Calculated properties

crystal; symmetry; method; remark; optical absorption edge at 1 μm⁻¹ (direct transitions only) [eV]; calculated absorption onset relative to the band gap [eV]; optical absorption edge at 10 μm⁻¹ (direct transitions only) [eV]; direct-transition absorption coefficient α(589 nm) [per μm]; theoretical maximum power conversion efficiency of a 0.5 μm thick solar cell from direct absorption [%]
AlBa2Co2F11; P32, trigonal; r2SCAN+U shifted to the HSE06 gap; -; 6.31; 1.33; 8.58; 0.00; 0.0
As4BrNaO6; Pnma, orthorhombic; r2SCAN+rVV10 shifted to the HSE06 gap; -; 4.54; 0.22; 4.77; 0.00; 0.0
C18H16N4O2S; P1, triclinic; r2SCAN+rVV10 shifted to the HSE06 gap; -; 4.03; 0.05; 4.06; 0.00; 0.0
AtNTh; P4/nmm, tetragonal; r2SCAN shifted to the HSE06 gap with spin–orbit coupling; -; 3.32; 0.49; 3.72; 0.00; 2.6
Br2IMnRb; P21/m, monoclinic; r2SCAN+U+rVV10 shifted to the HSE06 gap; -; 4.68; 0.09; 4.91; 0.00; 0.0
AmB4Ga3O12; C2, monoclinic; r2SCAN shifted to the HSE06 gap; -; 3.60; 0.06; 7.66; 0.00; 0.6
Na2CePrS4; P2/m; r2SCAN shifted to the HSE06 gap; 4f levels left out; 2.93; 0.11; 5.31; 0.00; 4.5
AgCl6K2La; P21/c, monoclinic; r2SCAN+rVV10 shifted to the HSE06 gap; -; 5.39; 0.27; 5.54; 0.00; 0.0